Computed values

Calculations on Sn on Si's site next to interstitial F in diamond cubic Si in Fd-3m (charge 0, spin 1/2, about Cs symmetry, nucleus: Si with 4 Si at 2.36 Å, 4.45 Å from the atom with the most spin, mean of 3 alike) with HSE06 (remark: this charge is never the stable one; probably depends on the cell's size; the isotropic part lacks core polarization) yield an eigenvalue of A(²⁹Si) closest to zero of -29.9 MHz, a middle principal silicon-29 HFC value by magnitude of -30.4 MHz and a ²⁹Si principal hyperfine coupling constant of largest magnitude of -30.8 MHz.